According to HSE06, Ba2Zn2O2SeTe(11-20) surface (space group #156) (6.3 Å thin film) has a calculated min. direct gap of 3.036 eV.
According to optPBE-vdW, Ta8Ni(110) surface (space group #139) (20.2 Å thin film) has a density of electronic states g(E) within roughly 0.2 eV on either side of the Fermi level of 1.019 states/eV per atom.
At the B1WC level, Cd4HgS2Se3 (space group #8) shows a calculated Eg of 0.9 eV.
At the HSE06 level, ordered LaGa0.8Al0.2(101) surface (space group #123) (14.6 Å thin film) shows a density of electronic states g(E) within roughly 0.2 eV on either side of the Fermi level of 0.478 states/eV per atom.
According to LDA, Zr3Te2Se (space group #155) (remark: doubtful: it includes the strain energy of another functional's geometry) has a formation energy from the elements of -1.1 eV/atom.
At the HSE06 level, Ru on the Ir site (Ru_Ir) in IrCoSi (space group #129) (1 of 8 replaced) (remark: doubtful: a missing or small moment may come from starting with too little spin, or none) shows a density of electronic states g(E) within roughly 0.4 eV on either side of the Fermi level of 0.539 states/eV per atom.
According to PBEsol, C on the N site (C_N) (site 3 of 3) in ordered In0.4Al0.6N (space group #119) (1 of 25 replaced) has a total magnetic moment per cell of 1 μB and a largest atomic spin magnetic moment of 0.337 μB.
At the LDA level, the (100) surface of Cd5S2Se3 (space group Imm2) (8.5 Å film) shows an E_vac − E_VBM of 6.0 eV.
According to SevenNet-l3i5 (machine-learned potential), Pd2Rh2Ni (space group #8) has a shear modulus (VRH average) of 63.03 GPa, a Young's modulus (Voigt–Reuss–Hill average) of 172.5 GPa, a maximum zone-centre vibrational frequency of the computational cell of 197.4 cm-1, a Rh4Ni–Pd4Ni mixing energy (I4/m endmembers as reference) of 46.28 meV atom⁻¹, a Voigt-Reuss-Hill Poisson ratio ν_VRH of 0.368 and an aggregate compressional wave velocity VP of 5.209 km s⁻¹.
According to PBEsol, BaSrSi (space group #62) (remark: without LO-TO splitting) has a highest phonon wavenumber at q = 0 (without LO–TO splitting) of 219 cm-1.
At the PET-OMAD-S (machine-learned potential) level, MgYRh (space group #189) shows a frequency of the lowest Γ-point optical mode (negative values denote imaginary frequencies) of 97.74 cm-1.
At the PBEsol level, Y2Pd3Pt3Si (space group #1) shows a calculated Eg of 0.0 eV.